Simulation summary

cubic indium phosphide (F$\bar{4}$3m), Fe-on-In substitution by HSE06 (remark: this method missed its lab check on levels) → ZPL position for electron capture by a center of charge 0 0.84 eV, d$_{FC}$ (electron capture, initial charge state 0) 0.15 eV, mean phonon energy E$_{ph}$ for capture of an electron by the 0 charge state 32 meV, S (Huang–Rhys, lower bound) for e⁻ capture at q = 0 4.7, classical nonradiative multiphonon (NMP) barrier for electron capture in charge state 0 0.77 eV, peak emission energy E$_{em}$ for electron capture at charge 0 (if radiative) 0.68 eV
tetragonal BaTiO3 (P4mm), Y on Ti's site by HSE06 (remark: the perfect host is probably unstable at 0 K; not checked against measurements) → ZPL position for electron capture by a center of charge 0 3.07 eV, d$_{FC}$ (electron capture, initial charge state 0) 0.94 eV, mean phonon energy E$_{ph}$ for capture of an electron by the 0 charge state 58 meV, S (Huang–Rhys, lower bound) for e⁻ capture at q = 0 16.3, classical nonradiative multiphonon (NMP) barrier for electron capture in charge state 0 1.21 eV, peak emission energy E$_{em}$ for electron capture at charge 0 (if radiative) 2.13 eV